Task: estimate the DFT (r2SCAN) result for hexagonal GaZnSr (P63/mmc).
Answer: E_form -0.41 eV per atom

Task: estimate the PET-OMat-S (machine-learned potential) result for tetragonal Sn2SiGe3 (I-4m2).
Answer: E_form 0.07 eV per atom

Q: What does DFT (r2SCAN) give for Ni7PtAl4 (Pm)?
A: The E_form is -0.57 eV per atom.

Q: What does PET-OMat-S (machine-learned potential) give for Ag2Al2Se3Te (C2)?
A: The E_form is -0.55 eV per atom.